BaMnO6SrW (F-43m, No. 216) was studied in HSE06 (remark: doubtful: the cell and its end members may not have kept one structure), where its ΔH_mix relative to Ba2MnWO6 (Fm-3m) and Sr2MnWO6 (Fm-3m) equals 4.884 meV per atom.